Simulation summary

Formula  System  Functional  Remark  Lower-limit uptake-rate ratio of chlorine-passivated silicon to SiO₂ at 150 °C (log10 scale)  Lower-limit uptake-rate ratio of chlorine-passivated silicon to SiO₂ at 250 °C (log10 scale)  Lower-limit uptake-rate ratio of chlorine-passivated silicon to SiO₂ at 350 °C (log10 scale)  Upper bound on log10 of the ratio of the uptake rate on Cl-terminated Si to that on SiO₂ at 150 °C  Upper bound on log10 of the ratio of the uptake rate on Cl-terminated Si to that on SiO₂ at 250 °C  Upper bound on log10 of the ratio of the uptake rate on Cl-terminated Si to that on SiO₂ at 350 °C
dimerized Si(100) (2×1) with one Si-Cl bond on every dimer atom vs. a-SiO₂ with [OH] = 4.1 nm⁻²  initial uptake of tetrakis(ethylmethylamido)hafnium with no inhibitor, precursor at 10 Pa  transition-state theory on optB88-vdW//r2SCAN+rVV10 (no better than guessing on published processes)  r2SCAN+rVV10 missed its lab check on sticking probabilities; first steps on ideal surfaces, not a film's selectivity; one patch of a glass that a learned potential made; the limits are for a further step that takes 1 s or no time; the slab has a lower form; this approach missed its lab check on selectivity; uptake on Cl-terminated Si is rough; uptake on SiO2 may be too high  -37.5  -34.5  -32.7  -13.5  -12.6  -12.0